{"formula": "an O vacancy holding two H in amorphous InGaZnO4 (cooled at 270 K/ps)", "case": "mean over sites", "xc": "r2SCAN + transition-state theory", "remark": "a learned potential made the glass; not checked against measurements", "log10(k/s⁻¹) of the lowest-barrier metal-to-metal H hop at 100 °C, q = 0": 0.9, "log10(k/s⁻¹) of the lowest-barrier metal-to-metal H hop at 250 °C, q = 0": 4.3, "log10(k/s⁻¹) of the lowest-barrier metal-to-metal H hop at 400 °C, q = 0": 6.2}